OsSe2 (0 1 0) [No. 58], 6.0 Å thick film by DFT (PBEsol) => mean distance to the nearest neighbour 2.385 Å, distance between the film's outermost nuclei 4.636 Å, shortest distance between two atoms 2.346 Å
AlVC2 (10-10) [No. 186], 5.7 Å thick film by DFT (PBEsol) => mean distance to the nearest neighbour 1.949 Å, distance between the film's outermost nuclei 4.732 Å, shortest distance between two atoms 1.891 Å
marcasite-type FeSe2 (0 1 0), 11.6 Å thick film by DFT (PBE) (remark: doubtful) => mean distance to the nearest neighbour 2.329 Å, distance between the film's outermost nuclei 10.29 Å, shortest distance between two atoms 2.253 Å
I-Cu2WS4 [No. 121], isolated sheet, 3L by PBE+D3(BJ) => mean distance to the nearest neighbour 2.261 Å, height between the outermost atoms 12.45 Å, mean spacing of the layers 4.919 Å